DFT results

Within a learned potential, which relaxed it where DFT didn't, Cs$_{3}$Mn$_{2}$O$_{5}$ (No. 199) is found to have a MLIP-optimized volume of 20.85 A^3/atom, a formation energy after relaxation with a machine-learned potential only of -1.651 eV per atom and an energy above the hull after geometry optimization with a machine-learning force field alone of 246 meV per atom.
Cs3P2 (R-3m) was studied in the learned potential PET-MAD, at its own relaxed structure and not DFT's, where its MLIP-optimized volume equals 52.62 A^3/atom, its formation energy after relaxation with a machine-learned potential only equals -0.372 eV per atom and its energy above the hull after geometry optimization with a machine-learning force field alone equals 114 meV per atom.
Within a learned potential, which relaxed it where DFT didn't, BaCdAl (No. 62) is found to have a MLIP-optimized volume of 28.81 A^3/atom, a formation energy after relaxation with a machine-learned potential only of -0.273 eV per atom and an energy above the hull after geometry optimization with a machine-learning force field alone of 52 meV per atom.
Within the learned potential PET-MAD, at its own relaxed structure and not DFT's, RbPd4As2 (Cmmm) is found to have a MLIP-optimized volume of 21.00 A^3/atom, a formation energy after relaxation with a machine-learned potential only of -0.419 eV per atom and an energy above the hull after geometry optimization with a machine-learning force field alone of 22 meV per atom.